First-principles data

r2SCAN+rVV10 predicts that rutile TiO2 with 4 interstitial H and 1 Ti vacancy in 16 formula units (most stable configuration found, cell and ions fully relaxed, P1 symmetry, ideal rutile axes (a ≤ b)) (remark: this method missed its lab check; the rutile cell can't hold a distortion that may lower it; the cell is polar, so this may be a frozen ferroelectric's response; undoped rutile TiO2 comes out much too soft) has an a-axis soft-mode frequency of 64 cm^-1, a soft phonon frequency for polarization along b of 64 cm^-1, a frequency of the soft mode polarized along c of 67 cm^-1, a soft-mode share of the a-axis lattice permittivity of 0.34, a fraction of the b-axis ionic permittivity due to the soft mode of 0.38 and a relative weight of the soft mode in the phonon part of the permittivity (E ∥ c) of 0.37.
PBEsol predicts that a perovskite BaTiO3 supercell of 8 formula units with 2 Ba replaced by Nd and another 1 Ba removed (zero-stress geometry in P4mm, lowest-energy atomic arrangement found, axes chosen so that apc ≤ bpc ≤ cpc) (remark: the same calculation in r2SCAN+rVV10 missed its lab check; the cell is polar, so this may be a frozen ferroelectric's response) has an a-axis soft-mode frequency of 61 cm^-1, a soft phonon frequency for polarization along b of 61 cm^-1, a frequency of the soft mode polarized along c of 85 cm^-1, a soft-mode share of the a-axis lattice permittivity of 0.54, a fraction of the b-axis ionic permittivity due to the soft mode of 0.54 and a relative weight of the soft mode in the phonon part of the permittivity (E ∥ c) of 0.13.
PBEsol gives rutile TiO2 with 1 Ti replaced by Mg and 2 by Sb in a supercell of 16 formula units (most stable configuration found, cell and ions fully relaxed, P1 symmetry, ideal rutile axes (a ≤ b)) (remark: the same calculation in r2SCAN+rVV10 missed its lab check; the rutile cell can't hold a distortion that may lower it; functionals disagree on whether it's polar; the cell is polar, so this may be a frozen ferroelectric's response; undoped rutile TiO2 comes out much too soft) an a-axis soft-mode frequency of 76 cm^-1, a soft phonon frequency for polarization along b of 76 cm^-1, a frequency of the soft mode polarized along c of 46 cm^-1, a soft-mode share of the a-axis lattice permittivity of 0.17, a fraction of the b-axis ionic permittivity due to the soft mode of 0.22 and a relative weight of the soft mode in the phonon part of the permittivity (E ∥ c) of 0.81.